Computed values

## a-Al2O3/β-Ga2O3(-201), Al atom (bonded to 4 O at 1.80 to 1.87 Å; 1.9 Å from the defect's centre; 2.6 Å into the amorphous Al2O3 from the interface) at an O vacancy (charge 0; 1.0 Å into the amorphous Al2O3 from the interface) in a stack
r²SCAN ΔSCF on HSE06 geometries results
remark: atoms' shifts narrowly missed their lab check; one small model of the interface; the glass has partly ordered; the frozen core made Al's shifts 12% off in test molecules
core-level Al 2p binding-energy shift (relative to the same atom without the defect): -0.16 eV

## SiO2 on the polar planes of Al0.25Ga0.75N, Al atom (bonded to 4 N at 1.80 to 1.91 Å; 1.8 Å from the defect's centre; 1.4 Å into the Al0.25Ga0.75N from the interface at the N face (000-1) of Al0.25Ga0.75N) at an N dangling bond (backed by two Al and one Ga) (charge -1; 1.1 Å into the Al0.25Ga0.75N from the interface at the N face (000-1) of Al0.25Ga0.75N) in a stack
HSE06 ΔSCF results
remark: atoms' shifts narrowly missed their lab check; one small model of the interface; the frozen core made Al's shifts 12% off in test molecules
core-level Al 2p binding-energy shift (relative to the mean line inside the Al0.25Ga0.75N without the defect): -1.09 eV

## amorphous InGaZnO4 with an amorphous Al2O3 overlayer, Al atom (bonded to 1 F at 1.76 Å and 4 O at 1.78 to 2.03 Å; bonded to the added F; 0.7 Å into the amorphous Al2O3 from the interface) at an O vacancy with added H and F (charge +2; 0.6 Å into the amorphous InGaZnO4 from the interface) in a stack
r²SCAN ΔSCF on HSE06 geometries results
remark: atoms' shifts narrowly missed their lab check; one small model of the interface; includes a wider rearrangement of the stack; an unsure alignment; the frozen core made Al's shifts 12% off in test molecules
core-level Al 2p binding-energy shift (relative to the mean line inside the amorphous Al2O3 without the defect): 0.87 eV

## wurtzite AlN (P63mc), Y on Al's site next to interstitial N, charge -3, atom: Al with 5 N at 1.91 to 2.02 Å, 2.0 Å from the defect
HSE06 ΔSCF on r²SCAN geometries results
remark: such values missed their lab check, which had only other elements
core-level Al 2p binding-energy shift (relative to the perfect crystal): -1.75 eV

## amorphous Al2O3 on amorphous InGa3Zn2O8, Al atom (bonded to 1 H at 1.64 Å and 3 O at 1.72 to 1.78 Å; bonded to the added H; 1.8 Å into the amorphous Al2O3 from the interface) at an O vacancy with added 2 H (charge +2; 0.1 Å into the amorphous Al2O3 from the interface) in a stack
HSE06 ΔSCF results
remark: atoms' shifts narrowly missed their lab check; one small model of the interface; includes a wider rearrangement of the stack; the frozen core made Al's shifts 12% off in test molecules
core-level Al 2p binding-energy shift (relative to the mean line inside the amorphous Al2O3 without the defect): 0.56 eV

## TiN(001)/a-Al2O3/TiN(001) MIM structure with 5.2 added oxygen atoms per nm², Al atom (bonded to 3 O at 1.75 to 1.86 Å and 1 N at 1.83 Å; bonded to the added N; 2.9 Å into the amorphous Al2O3 from the electrode's outer plane) at N on O's site (1.9 Å into the amorphous Al2O3 from the electrode's outer plane) in a stack
PBEsol ΔSCF on r²SCAN geometries results
remark: atoms' shifts narrowly missed their lab check; one small model of the interface; the stack has a lower, rebuilt form; the shift's zero is unsure by a few tenths of an eV; the frozen core made Al's shifts 12% off in test molecules
core-level Al 2p binding-energy shift (relative to the mean line 3 to 5.5 Å from the metal in the amorphous Al2O3 without the defect): -0.76 eV
initial-state part of the Al 2p shift (relative to the mean line 3 to 5.5 Å from the metal in the amorphous Al2O3 without the defect): -0.44 eV
final-state (screening) part of the Al 2p shift (relative to the mean line 3 to 5.5 Å from the metal in the amorphous Al2O3 without the defect): -0.32 eV

## α-Al2O3 (R-3c), Y on Al's site next to interstitial H, charge +1, atom: Al with 6 O at 1.78 to 2.19 Å, 2.1 Å from the defect
HSE06 ΔSCF on r²SCAN geometries results
remark: such values missed their lab check, which had only other elements
core-level Al 2p binding-energy shift (relative to the perfect crystal): 0.60 eV

## Al2O3/Al0.25Ga0.75N(0001), Al atom (bonded to 4 O at 1.79 to 1.94 Å and 1 Al at 2.46 Å; 1.5 Å from the defect's centre; 2.4 Å into the amorphous Al2O3 from the interface at the Ga face (0001) of Al0.25Ga0.75N) at an O vacancy (charge 0; 2.7 Å into the amorphous Al2O3 from the interface at the Ga face (0001) of Al0.25Ga0.75N) in a stack
r²SCAN ΔSCF on HSE06 geometries results
remark: atoms' shifts narrowly missed their lab check; one small model of the interface; the glass has partly ordered; atoms move off their sites; the frozen core made Al's shifts 12% off in test molecules; includes this model's interface dipole
core-level Al 2p binding-energy shift (relative to the mean line inside the Al0.25Ga0.75N without the defect): -0.13 eV

## amorphous Al2O3 between Mo(110) electrodes with 6.2 more O per nm², Al atom (bonded to 4 O at 1.79 to 2.08 Å; 1.9 Å from the defect's centre; 2.9 Å into the amorphous Al2O3 from the electrode's outer plane) at an O vacancy (3.7 Å into the amorphous Al2O3 from the electrode's outer plane) in a stack
PBEsol ΔSCF on r²SCAN geometries results
remark: atoms' shifts narrowly missed their lab check; one small model of the interface; the stack has a lower, rebuilt form; a final state screened by an electron from the metal, up to 1 eV under the poorly screened one; the frozen core made Al's shifts 12% off in test molecules
core-level Al 2p binding-energy shift (relative to the same atom without the defect): -0.59 eV
initial-state part of the Al 2p shift (relative to the same atom without the defect): 0.11 eV
final-state (screening) part of the Al 2p shift (relative to the same atom without the defect): -0.70 eV